Simulation summary

Q: What does harmonic transition-state theory on rev-vdW-DF2 give for the reaction Ni(CH2CHCH2)(Cp)* + H* → Ni(CH2CHCH2)* + CpH* on Si-terminated NiSi2(111) (remark: this method missed its lab check on barriers; the path may rise further; only an estimate, as no saddle converged)?
A: The log10 of the forward rate constant in s⁻¹ (200 °C, per site at unit coverages) is 5.1, the log10 of the forward rate constant in s⁻¹ (300 °C, per site at unit coverages) is 6.6, the log10 of the forward rate constant in s⁻¹ (400 °C, per site at unit coverages) is 7.7 and the log10 of the backward rate constant in s⁻¹ (300 °C, per site at unit coverages) is -5.6.

Q: What does optB88-vdW//rev-vdW-DF2 give for the reaction TaNCl* + H* → TaN* + HCl* on N-terminated ε-TaN(10-11) (remark: the same calculation in rev-vdW-DF2 missed its lab check; only an estimate, as no saddle converged; a reactant or product has no intact minimum)?
A: The activation barrier from the separately adsorbed reactants is 3.55 eV.